Simulation summary

Compound, Space group, Case, Theory, Remark, Result
VNbC2, P-6m2, "(11-20) surface plane, 9.1 Å film", r2SCAN, -, work function 3.82 eV
luzonite-type In0.25Ga0.75As, -, "point defect V_In^×, 32-atom cell", LDA, "doubtful: the moment doesn't fit the electron count, so bands are partly filled on this k-mesh", computed gap between the highest occupied and lowest unoccupied levels 0.000 eV
NaTl-type LiZn, Fd-3m, "(111) surface plane, 10.5 Å film", PBE, -, density of states N(E) averaged over approximately E_F ± 0.2 eV 0.497 states/eV per atom
ordered AgBr0.25Cl0.75, Pm-3m, -, RPBE, -, computed band gap 0.89 eV